First-principles data

- La2YIr4Ge3 [P-4m2, no. 115]: r²SCAN energy of formation -0.88 eV/atom
- Ni5Pd7 [C2/m, no. 12]: r²SCAN energy of formation 0.01 eV/atom
- Ni2PtSi [P4/mmm]: r²SCAN energy of formation -0.45 eV/atom
- Ba2SrMgIn2 [Pmc21, no. 26]: r²SCAN energy of formation -0.37 eV/atom
- CsRbAs2P [Fmmm, no. 69]: r²SCAN+rVV10 energy of formation -0.56 eV/atom
- NaH2PO4 [P21/c, no. 14]: r²SCAN energy of formation -1.92 eV/atom; vs experiment: formation enthalpy -1536.8 kJ/mol, or -1.991 eV/atom (298 K)
- CaMgAg2Al2 [P-3m1, no. 164]: r²SCAN energy of formation -0.23 eV/atom
- La2Ni3PtAs4 [P-4m2, no. 115]: r²SCAN energy of formation -0.94 eV/atom